| Crystal | Space group | Case | Method | Energy of cleavage [J m⁻²] |
|---|---|---|---|---|
| Te2Se | R3m | nanosheet, 4-layer slab | MACE-MPA-0+D3(BJ) (machine-learned potential) | 0.55 |
| HfSSe | Cm | nanosheet, 1-layer | rVV10 | 0.37 |
| 12H polytype of cadmium iodide | P-3m1 | nanosheet, 1-layer | rev-vdW-DF2 | 0.21 |
| NbZrTe4 | C2/m | nanosheet, 2-layer slab | rVV10 | 0.50 |
| MoSeTe | Pnnm | nanosheet, 3-layer slab | HSE06+D3 | 0.36 |
| HfSeTe | P21/m | nanosheet, 2-layer slab | rev-vdW-DF2 | 0.31 |
| In2BiSb3Te9 | Cm | nanosheet, 1-layer | HSE06+D3 | 0.25 |
| SiP (silicon phosphide) | R3m | nanosheet, 4-layer slab | rVV10 | 0.39 |
| TeAsI | P21/m | nanosheet, 4-layer slab | MACE-MPA-0+D3(BJ) (machine-learned potential) | 0.36 |
| YHBrI | R3m | sheet, 2 layers | HSE06+D3 | 0.17 |
| Bi2S2Se | R-3m | nanosheet, 1-layer | HSE06+D3 | 0.22 |
| SnGaTe | R-3m | nanosheet, 2-layer slab | DFT-LDA | 0.20 |
| InBi3Sb2Te9 | Cm | nanosheet, 1-layer | rVV10 | 0.44 |
| ReSeTe | P-1 | sheet, 1 layer | HSE06+D3 | 0.31 |
| GaCrSe3 | P21/m | nanosheet, 1-layer | r2SCAN+rVV10 | 0.25 |
| At (astatine) | Cmce | nanosheet, 1-layer | HSE06+D3 | 0.15 |